DFT results

With vdW-DF3-opt1, we obtain for Ir₃Si₂ (P-3m1, #164) a D(E) averaged from about 0.2 eV below to about 0.2 eV above EF of 0.208 states/eV per atom.

With r2SCAN+D3(BJ), we obtain for PtMo₂S₆ (C2/m, #12) (at 6 GPa) a D(E) averaged from about 0.2 eV below to about 0.2 eV above EF of 0.274 states/eV per atom.

Calculations on NiMnZr₈ (C2/m, #12) (-1.5% uniaxial strain along [010]) with r2SCAN yield a D(E) averaged from about 0.2 eV below to about 0.2 eV above EF of 1.077 states/eV per atom, a strain energy of 1.992 meV atom⁻¹ and a uniaxial tensile stress (negative in compression) of -2.289 GPa.

Calculations on SnNi₄Sb (P4mm, #99) (+1.5% shear strain between [001] and [110]) with HSE06 yield a D(E) averaged from about 0.2 eV below to about 0.2 eV above EF of 0.462 states/eV per atom, a strain energy of -0.377 meV atom⁻¹ and a τ of -0.534 GPa.

With mBEEF, we obtain for TiPt4Al3 (P4/mmm) (on the lattice of TiRu4Al3) a D(E) averaged from about 0.2 eV below to about 0.2 eV above EF of 0.561 states/eV per atom.

With LDA+SOC, we obtain for PdTl6 (P4/mmm) (on the lattice of PdIn6) a D(E) averaged from about 0.2 eV below to about 0.2 eV above EF of 0.457 states/eV per atom.

With SCAN, we obtain for La5As4Sb (I4/mmm) (+1.5% biaxial strain in the (001) plane) a D(E) averaged from about 0.2 eV below to about 0.2 eV above EF of 0.052 states/eV per atom.

Calculations on InAlGaPdIr₂Ta₃ (Pm, #6) (-1.5% uniaxial strain along [001]) with r2SCAN yield a D(E) averaged from about 0.2 eV below to about 0.2 eV above EF of 0.441 states/eV per atom, a strain energy of 2.700 meV atom⁻¹ and a uniaxial tensile stress (negative in compression) of -3.514 GPa.